Calculated properties

Crystal, Space group, Case, Method, Remark, Result
"AlCl3/NiAl(110) (Al/Ni termination, acac precoverage 2.4 × 10¹⁴ cm⁻²)", -, "1.64 nm² cell, acac: acetylacetonate", rev-vdW-DF2, this method missed its lab check on clean surfaces, energy of adsorption (negative = exothermic) -1.74 eV
tetragonal SrTiO3, I4/mcm, "Ag on Ti's site, charge -1, spin 1, about C1 symmetry, nucleus: O with 1 Ti at 1.84 Å, 1 Ag at 2.09 Å and 3 Sr at 2.57 to 2.77 Å, 2.09 Å from the atom with the most spin, mean of 3 alike", PBEsol on HSE06 geometries, some of the distortion may be the host's own, "a_iso(¹⁷O) -33.0 MHz; axial component of the ¹⁷O hyperfine tensor, (A∥ − A_iso)/2 -12.0 MHz; e²qQ/h for ¹⁷O -3.55 MHz; N↑ − N↓ in the atom's Voronoi cell 0.149 electrons"
"β-Ga2O3(100) slab in vacuum (6 cation layers, bulk space group C2/m)", -, "indexed on a 12.2 × 3.0 × 5.8 Å cell, 2×1 cell, bare, doped with 1 Mg for Ga and 1 interstitial H per 35 Å² cell, dopants in the second cation layer", r2SCAN+rVV10, not checked against measurements; the k-mesh can miss a band edge, vacuum level on the side nearer the dopants minus the valence band edge energy 7.20 eV; ionization energy at the surface far from the dopants 7.09 eV; electron affinity of the surface near the dopants 4.50 eV; surface electron affinity on the side of the slab furthest from the dopant atoms 4.40 eV; theoretical bandgap (counting any surface states) 2.70 eV
the gas-phase ligand exchange RhH2Cl + BH3 → RhH3 + BH2Cl, -, -, PBE0-D3(BJ)//ωB97X-D3(BJ), not checked against measurements, ΔH_rxn at 298 K -67.2 kJ/mol
bulk GaSb (F-43m) in which 3.12% of the gallium sites are occupied by carbon (impurity density 5.5×10²⁰ cm⁻³), -, "periodic array of neutral dopants, at the undoped r2SCAN+rVV10 lattice, no spin-orbit coupling", r2SCAN, not checked against measurements; its carriers are neither clearly free nor bound, doping-induced valence band edge shift (aligned at the host cores) -0.033 eV; remaining spectral weight at the top of the valence band 96 %; atom-projected weight of C at the valence band edge E_V 0.6 %
cubic Si, Fd-3m, "Hf substituting for Si at the 30° Shockley partial, Burgers vector 1/6⟨112⟩, line along ⟨110⟩, glide plane (111), core structure: glide set, with its core atoms paired along the line, one defect per 15.4 Å of line", r2SCAN, -, "d_NN(Hf) at the dislocation core, q = 0 2.55 angstrom; Löwdin Q(Hf), core site, charge state 0 0.49 e; core-centre distance of the minimum-energy site, charge 0 1.3 angstrom; ΔV/V (Voronoi) of its most favorable site in the clean core (q = 0) 1.1 %"
clean anatase TiO2(101) surface, -, "ordered monolayer of the phosphonic acid C11H23O3P (R-PO(OH)2 → RPO3H* + H*, R = undec-10-enyl, H* on a surface anion), 3.45 molecules per nm², 2 per cell", BEEF-vdW on rev-vdW-DF2 geometries, not checked against measurements, reaction energy per molecule relative to the uncoated surface and gas-phase molecules (negative = favorable) -2.34 eV
amorphous In-Ga mixed oxide with a molar In-to-Ga ratio of 3:1, -, "O atom (bonded to 3 In and 1 Ga at 1.89 to 2.28 Å), defect-free, quenched sample 6", HSE06 on r2SCAN geometries, such values missed their lab check; a learned potential made the glass, electric quadrupole coupling constant C_Q of the O-17 nucleus 1.64 MHz